Simulation summary

We ran r²SCAN+rVV10 on Rb2N3Br (P4/mbm, #127) and found that its net spin moment is 0.00 μ_B/atom.

We ran DFT (r2SCAN) on TiMgN2 (R-3m, #166) and found that its net spin moment is 0.00 μ_B/atom.

When InBiRb2Br6 (I4/m, #87) is calculated with r²SCAN+rVV10, the net spin moment is 0.00 μ_B/atom.

When LiBeB3N4 (P63/mmc) is calculated with r²SCAN+rVV10, the net spin moment is 0.00 μ_B/atom.

When AuLiSb (F-43m, #216) is calculated with r²SCAN+rVV10, the net spin moment is 0.00 μ_B/atom.

When Y2SiI (P-3m1, #164) is calculated with DFT (r2SCAN), the net spin moment is 0.00 μ_B/atom.

We ran r²SCAN+rVV10 on BaGe2 (Pnma) and found that its net spin moment is 0.00 μ_B/atom.

When PON (Pna21, #33) is calculated with DFT (r2SCAN), the net spin moment is 0.00 μ_B/atom.